SevenNet-0 (machine-learned potential) predicts that LaAu6 in C2/c, monoclinic (remark: without LO-TO splitting) has a highest Γ-point phonon frequency of 149 cm-1.

SCAN+rVV10 predicts that Cu in Fm-3m, cubic has a N(E) within ~0.4 eV of EF of 0.287 states/eV per atom.